Computed values

CoThCl6 (Pnna, orthorhombic)
functional: HSE06+D3
magnetic moment: 0.0 Bohr magnetons per atom

BaMnTaO5 (Pnma, orthorhombic)
functional: r²SCAN+U
magnetic moment: 0.0 Bohr magnetons per atom

MnO2 (Pbcn)
functional: r²SCAN+U
magnetic moment: 0.0 Bohr magnetons per atom

ScTi3N5 (Cm, monoclinic)
functional: r²SCAN+rVV10
magnetic moment: 0.0 Bohr magnetons per atom